DFT results

| Formula | Case | Functional | Quadrupole coupling eQVzz/h of ²⁷Al [MHz] | Net spin on the atom (in its Voronoi cell) [electrons] |
|---|---|---|---|---|
| wurtzite AlN | defect pair of C on the N site and Mg on the Al site, charge -1, spin 1/2, about C3v symmetry, nucleus: Al with 4 N at 1.86 to 1.91 Å, 4.92 Å from the atom with the most spin, mean of 3 alike | r²SCAN on HSE06 geometries | -1.84 | 0.002 |